Calculated properties

the aqueous equilibrium [Zn(H2O)6]²⁺ + C2H2O2S²⁻ ⇌ [Zn(C2H2O2S)(H2O)4] + 2 H2O, ligand, in any protonation state: thioglycolate by ωB97M-V/SMD//B3LYP-D4 with 12 explicit outer waters plus a DLPNO-CCSD(T) correction found without them (remark: the same calculation in ωB97M-V/SMD missed its lab check; the method's mean absolute error on like measurements is 2.3 log units) → log K for binding at 25 °C 11.0
[Fe(H2O)6]³⁺(aq) + C2F3O2⁻(aq) ⇌ [Fe(C2F3O2)(H2O)5]²⁺(aq) + H2O, ligand, in any protonation state: trifluoroacetate by PBE0-D3(BJ)/SMD//B3LYP-D4 with no outer waters (remark: the same calculation in ωB97M-V/SMD missed its lab check; the method's mean absolute error on like measurements is 8.8 log units) → log K for binding at 25 °C 7.8
aqueous-phase ligand exchange between [MnF3(H2O)3] and F⁻ yielding [MnF4(H2O)2]⁻ + H2O by PBE0-D3(BJ)/SMD//B3LYP-D4 with 12 explicit outer waters (remark: the same calculation in ωB97M-V/SMD missed its lab check; the method's mean absolute error on like measurements is 2.2 log units) → log K for binding at 25 °C 1.5
the aqueous equilibrium [Al(H2O)6]³⁺ + C6H5O3⁻ ⇌ [Al(C6H5O3)(H2O)4]²⁺ + 2 H2O, ligand, in any protonation state: maltolate by DLPNO-CCSD(T)/CBS//B3LYP-D4 plus ωB97M-V/SMD solvation with no outer waters (remark: the same calculation in ωB97M-V/SMD missed its lab check; the method's mean absolute error on like measurements is 9.5 log units) → log K for binding at 25 °C 24.4
the aqueous equilibrium [Ni(C2H4NO2)(H2O)4]⁺ + C2H4NO2⁻ ⇌ [Ni(C2H4NO2)2(H2O)2] + 2 H2O, ligand, in any protonation state: glycinate by r2SCAN-D4/SMD//B3LYP-D4 with 12 explicit outer waters (remark: the same calculation in ωB97M-V/SMD missed its lab check; the method's mean absolute error on like measurements is 1.9 log units) → log K for binding at 25 °C 3.6
[Au(H2O)4]³⁺(aq) + C6H4N3⁻(aq) ⇌ [Au(C6H5N3)(OH)(H2O)2]²⁺(aq) + H2O, ligand, in any protonation state: benzotriazole by ωB97M-V/C-PCM//B3LYP-D4 with no outer waters (remark: the same calculation in ωB97M-V/SMD missed its lab check) → log K for binding at 25 °C 58.5
the aqueous equilibrium [Zn(H2O)6]²⁺ + C2H8N2 ⇌ [Zn(C2H8N2)(H2O)4]²⁺ + 2 H2O, ligand, in any protonation state: ethylenediamine by ωB97M-V/SMD//B3LYP-D4 with 12 explicit outer waters (remark: this method missed its lab check; the method's mean absolute error on like measurements is 1.8 log units; a structure keeps a stray imaginary mode) → log K for binding at 25 °C 10.7, standard Gibbs free energy of reaction at 25 °C -61.1 kJ mol⁻¹
reaction of aqueous Cu(C2H4NO2)(H2O) with C2H4NO2⁻ to form Cu(C2H4NO2)2⁻ and H2O, ligand, in any protonation state: glycinate by ωB97M-V/C-PCM//B3LYP-D4 with no outer waters (remark: the same calculation in ωB97M-V/SMD missed its lab check) → log K for binding at 25 °C 7.3
the aqueous equilibrium [Co(H2O)6]²⁺ + CH4N2O ⇌ [Co(CH4N2O)(H2O)5]²⁺ + H2O, ligand, in any protonation state: urea by ωB97M-V/SMD//B3LYP-D4 with no outer waters (remark: this method missed its lab check; the method's mean absolute error on like measurements is 8.1 log units) → log K for binding at 25 °C 0.8, standard Gibbs free energy of reaction at 25 °C -4.4 kJ mol⁻¹
aqueous equilibrium [Cu(H2O)4]⁺ + S2O3²⁻ ⇌ [Cu(S2O3)(H2O)3]⁻ + H2O, ligand, in any protonation state: thiosulfate by LC-ωPBE-D3(BJ)/SMD//B3LYP-D4 with no outer waters (remark: the same calculation in ωB97M-V/SMD missed its lab check; the method's mean absolute error on like measurements is 8.8 log units) → log K for binding at 25 °C 16.0
the aqueous equilibrium [Co(H2O)6]²⁺ + H2PO2⁻ ⇌ [Co(H2PO2)(H2O)5]⁺ + H2O, ligand, in any protonation state: hypophosphite by PBE0-D3(BJ)/SMD//B3LYP-D4 with no outer waters (remark: the same calculation in ωB97M-V/SMD missed its lab check; the method's mean absolute error on like measurements is 8.8 log units) → log K for binding at 25 °C 6.6
the aqueous equilibrium [Cu(H2O)6]²⁺ + C3H2O4²⁻ ⇌ [Cu(C3H2O4)(H2O)3] + 3 H2O, ligand, in any protonation state: malonate by PBE0-D3(BJ)/SMD//B3LYP-D4 with no outer waters (remark: the same calculation in ωB97M-V/SMD missed its lab check; the method's mean absolute error on like measurements is 8.8 log units) → log K for binding at 25 °C 19.8
the aqueous equilibrium [Fe(H2O)6]³⁺ + C4H5NO4²⁻ ⇌ [Fe(C4H5NO4)(H2O)3]⁺ + 3 H2O, ligand, in any protonation state: L-aspartate by LC-ωPBE-D3(BJ)/SMD//B3LYP-D4 with no outer waters (remark: the same calculation in ωB97M-V/SMD missed its lab check; the method's mean absolute error on like measurements is 8.8 log units) → log K for binding at 25 °C 37.6
aqueous equilibrium [Cu(NH3)3]⁺ + NH3 ⇌ [Cu(NH3)4]⁺ by ωB97M-V/SMD//B3LYP-D4 with no outer waters (remark: this method missed its lab check; the method's mean absolute error on like measurements is 8.1 log units) → log K for binding at 25 °C -1.7, standard Gibbs free energy of reaction at 25 °C 9.5 kJ mol⁻¹
[Fe(H2O)6]³⁺(aq) + C6H5O⁻(aq) ⇌ [Fe(C6H5O)(H2O)5]²⁺(aq) + H2O, ligand, in any protonation state: phenolate by LC-ωPBE-D3(BJ)/SMD//B3LYP-D4 with no outer waters (remark: the same calculation in ωB97M-V/SMD missed its lab check; the method's mean absolute error on like measurements is 8.8 log units; a ligand is largely a radical, so the oxidation state is only formal) → log K for binding at 25 °C 24.5
[Ru(H2O)6]^3+ + C4H4O6^2- = [Ru(C4H4O6)(H2O)4]^+ + 2 H2O (aqueous), ligand, in any protonation state: L-tartrate by LC-ωPBE-D3(BJ)/SMD//B3LYP-D4 with no outer waters (remark: the same calculation in ωB97M-V/SMD missed its lab check; the method's mean absolute error on like measurements is 8.8 log units) → log K for binding at 25 °C 23.9
reaction between neutral C2H7NO and the [Ag(H2O)5]⁺ cation in water that yields [Ag(C2H7NO)(H2O)]⁺ and releases 4 H2O, ligand, in any protonation state: ethanolamine by ωB97M-V/SMD//B3LYP-D4 with no outer waters (remark: this method missed its lab check; the method's mean absolute error on like measurements is 8.1 log units; a structure keeps a stray imaginary mode) → log K for binding at 25 °C 7.7, standard Gibbs free energy of reaction at 25 °C -44.2 kJ mol⁻¹
reaction [Zn(H2O)6]²⁺ + H3SiO4⁻ ⇌ [Zn(H3SiO4)(H2O)5]⁺ + H2O in aqueous solution, ligand, in any protonation state: silicate by LC-ωPBE-D3(BJ)/SMD//B3LYP-D4 with no outer waters (remark: the same calculation in ωB97M-V/SMD missed its lab check; the method's mean absolute error on like measurements is 8.8 log units) → log K for binding at 25 °C 9.6
reaction [Mn(H2O)6]²⁺ + C2H2N3⁻ ⇌ [Mn(C2H2N3)(H2O)5]⁺ + H2O in aqueous solution, ligand, in any protonation state: 1,2,4-triazole by LC-ωPBE-D3(BJ)/SMD//B3LYP-D4 with no outer waters (remark: the same calculation in ωB97M-V/SMD missed its lab check; the method's mean absolute error on like measurements is 8.8 log units) → log K for binding at 25 °C 9.0
aqueous-phase ligand substitution step [Co(H2O)6]²⁺ + C3H3NS ⇄ [Co(C3H3NS)(H2O)5]²⁺ + H2O, ligand, in any protonation state: thiazole by ωB97M-V/C-PCM//B3LYP-D4 with no outer waters (remark: the same calculation in ωB97M-V/SMD missed its lab check) → log K for binding at 25 °C 1.8
[In(C3H4N2)(H2O)5]³⁺ + C3H4N2 ⇌ [In(C3H4N2)2(H2O)4]³⁺ + H2O in water, ligand, in any protonation state: imidazole by r2SCAN-D4/SMD//B3LYP-D4 with 12 explicit outer waters (remark: the same calculation in ωB97M-V/SMD missed its lab check; the method's mean absolute error on like measurements is 1.9 log units) → log K for binding at 25 °C 3.0
conversion of aqueous [Cu(NH3)(H2O)4]²⁺ to [Cu(NH3)2(H2O)4]²⁺ by uptake of one NH3 by ωB97M-V/SMD//B3LYP-D4 with no outer waters (remark: this method missed its lab check; the method's mean absolute error on like measurements is 8.1 log units) → log K for binding at 25 °C 7.8, standard Gibbs free energy of reaction at 25 °C -44.6 kJ mol⁻¹
ligand-exchange equilibrium [In(H2O)6]³⁺ + C8H4O4²⁻ ⇄ [In(C8H5O4)(OH)(H2O)4]⁺ + H2O in aqueous medium, ligand, in any protonation state: phthalate by ωB97M-V/SMD//B3LYP-D4 with 12 explicit outer waters (remark: this method missed its lab check; the method's mean absolute error on like measurements is 1.8 log units) → log K for binding at 25 °C 6.3, standard Gibbs free energy of reaction at 25 °C -36.1 kJ mol⁻¹
the aqueous equilibrium [Ru(H2O)6]³⁺ + C2H4NO2⁻ ⇌ [Ru(C2H4NO2)(H2O)4]²⁺ + 2 H2O, ligand, in any protonation state: glycinate by ωB97M-V/SMD//B3LYP-D4 with 12 explicit outer waters (remark: this method missed its lab check; the method's mean absolute error on like measurements is 1.8 log units) → log K for binding at 25 °C 12.9, standard Gibbs free energy of reaction at 25 °C -73.9 kJ mol⁻¹